Computed values

With harmonic transition-state theory on rev-vdW-DF2, we obtain for the reaction Ru(EtCp)(dmpd)* → Ru(EtCp)* + dmpd* on Ru(0001) precovered with 1.3 (EtCp) per nm² (1.59 nm² cell, dmpd: 2,4-dimethylpentadienyl) (remark: this method missed its lab check on clean surfaces' barriers; only an estimate, as no saddle converged; may be too fast, as any rise to the separated fragments isn't counted) a log10 of the forward rate constant in s⁻¹ (200 °C) of -9.3, a log10 of the forward rate constant in s⁻¹ (300 °C) of -5.2, a log10 of the forward rate constant in s⁻¹ (400 °C) of -2.4 and a log10 of the reaction probability per collision from the gas (300 °C, if the layer doesn't block it) of -12.6.
Calculations on an In atom (bonded to 5 O; 3.96 Å from the defect) at interstitial H (charge -1; as H on metal; nearest metals Ga at 1.5 Å, Ga at 3.2 Å and In at 4.0 Å) in amorphous InGaZnO4 of low density (4.75 g/cm³) with r²SCAN (remark: such values missed their lab check, which had only other elements; a learned potential made the glass; usually not the lowest form at this charge) yield a quadrupole coupling C_Q of ¹¹⁵In of -201 MHz and a field-gradient asymmetry η of 0.78.
Calculations on a Fe_i center in 4H-silicon carbide (space group P63mc) (M_tot = 3 μ_B at q = +1, M_tot = 2 μ_B at q = 0, metastable state at q = 0) with r²SCAN yield a mass-weighted displacement ΔQ between the charge states (+1/0) of 1.69 amu^½ Å and a largest displacement of an atom between the charge states (+1/0) of 0.20 Å.
With LC-ωPBE-D3(BJ)/SMD//B3LYP-D4, we obtain for water-induced In–Sb bond scission in aqueous In(OH)2(H2O)-SbH2 (a molecular model of InSb) (+3 explicit H2O, pure H2O, hydrolysis) (remark: this method missed its lab check; the metal has fewer neighbors than in many solids, so may react far more easily than its film; the metal may hold too few waters; ωB97M-V's barriers on metals are below measured ones) a Gibbs energy barrier at 25 °C (largest rise from the reactants or any minimum reached first) of 109.6 kJ/mol and a log10 of the Eyring rate per bond in s⁻¹ (25 °C, in pure water) of -6.4.
With PBEsol, we obtain for wurtzite GaN alloyed with Gd at 33.3% of the cation sites ((0001) growth plane, 0% biaxial strain, disorder represented by a single quasi-random Ga32Gd16N48 supercell) (remark: not checked against measurements) a lattice constant a of 3.405 Å and a lattice constant c of 5.346 Å.
Calculations on the etch step (*O)3SiF + CHF3(g) → (*O)2SiF2 + *OCHF2 (CHF3 breaking the Si-O back bond) on α-cristobalite SiO2(101) slab terminated with F at an areal density of 4.9 nm⁻² (simulation box with 1.63 nm² in-plane area) with transition-state theory on HSE06-D3(BJ)//r²SCAN+rVV10 with a ωB97M-V cluster correction (remark: r2SCAN+rVV10 missed its lab check on barriers) yield a log10 of the rate of crossing the barrier in s⁻¹ (from the gas at 1 Torr, per free site, 25 °C) of -44.9, a log10 of the rate of crossing the barrier in s⁻¹ (from the gas at 1 Torr, per free site, 250 °C) of -24.7, a log10 of the rate of crossing the barrier in s⁻¹ (from the gas at 1 Torr, per free site, 600 °C) of -13.8, a log10 of the rate constant of crossing the barrier in s⁻¹ (from the adsorbed state, 25 °C) of -37.5 and a log10 of the rate constant of crossing the barrier in s⁻¹ (from the adsorbed state, 250 °C) of -16.4.
With transition-state theory on optB88-vdW//r²SCAN+rVV10, we obtain for the reaction O-H* + WF6 → O-WF5* + HF at a full inhibitor layer of bis(dimethylamino)dimethylsilane (bound by SiMe2(NMe2)2 + H* → SiC4H12N* + C2H7N; 1.8 per nm²), less one molecule per cell, on amorphous Al2O3 with 7.2 OH/nm² (1.11 nm² supercell, gas pressure 10 Pa) (remark: not checked against measurements; one patch of a glass that a learned potential made; other bonds change too; the slab has a lower form; with estimated vibrations) a log10 of the net rate per site in s⁻¹, ignoring competing reactions (250 °C) of 1.5, a log10 of the net rate per site in s⁻¹, ignoring competing reactions (400 °C) of 1.0 and a log10 of the net rate per site in s⁻¹, ignoring competing reactions (550 °C) of 0.7.
Calculations on the reaction TiCp2* + H* → Ti(Cp)* + CpH* on Si-terminated C54-TiSi2(111) with harmonic transition-state theory on rev-vdW-DF2 (remark: this method missed its lab check on barriers; the saddle is only one stage's, and another may be higher; DFT didn't follow the whole path) yield a log10 of the forward rate constant in s⁻¹ (200 °C, per site at unit coverages) of -4.0, a log10 of the forward rate constant in s⁻¹ (300 °C, per site at unit coverages) of -1.2, a log10 of the forward rate constant in s⁻¹ (400 °C, per site at unit coverages) of 0.7 and a log10 of the backward rate constant in s⁻¹ (300 °C, per site at unit coverages) of -5.2.
With LC-ωPBE-D3(BJ)/SMD//B3LYP-D4, we obtain for the aqueous cleavage of the Ge-Ge bond of GeHF2-GeH3 (a cluster model of germanium) by F⁻ (3 further explicit waters, etchant at 1 mol/L, associative path) (remark: this method missed its lab check; no saddle was found, so a constrained structure stands in for it; in ωB97M-V/SMD it lies below a neighboring minimum, so is no barrier from that side) a Gibbs energy of the first transition state relative to the separated reactants (Ge-F forms, 25 °C) of 35.6 kJ/mol.
Calculations on (cyclopentadienyl)tris(dimethylamido)hafnium adsorbed on a full inhibitor layer of bis(dimethylamino)dimethylsilane (bound by SiMe2(NMe2)2 + H* → SiC4H12N* + C2H7N; 1.7 per nm²), less one molecule per cell, on amorphous HfO2 with 6.7 OH per nm² (1.19 nm² cell, gas at 10 Pa) with transition-state theory on HSE06-D3(BJ)//r²SCAN+rVV10 (remark: not checked against measurements; one patch of a glass that a learned potential made; with estimated vibrations) yield a log10 of the equilibrium fractional coverage by the intact molecule, ignoring reactions (250 °C) of -0.2.
With LAK on r²SCAN geometries, we obtain for an O atom (bonded to 3 In; 2.58 Å from the defect) at interstitial H (charge -1; as H on metal; nearest metals In at 1.8 Å, In at 2.0 Å, In at 2.4 Å, In at 3.2 Å and In at 3.6 Å) in amorphous In-Ga-Zn-O (In:Ga:Zn = 4:1:1) (remark: such values missed their lab check; a learned potential made the glass; the structure isn't a minimum in HSE06; usually not the lowest form at this charge; includes a lasting rearrangement of the glass; the sign means little, as η is near 1) a quadrupole coupling C_Q of ¹⁷O of -4.35 MHz.
With rev-vdW-DF2, we obtain for an ordered monolayer of the phosphonic acid C6H7O3P (R-PO(OH)2 → RPO3* + H2, R = phenyl) on pristine Co(0001) (coverage 4.76 molecules nm⁻², 2 per surface cell) (remark: this kind of calculation missed its lab check; such changes were mostly too negative) a change in work function on coating of -1.94 eV.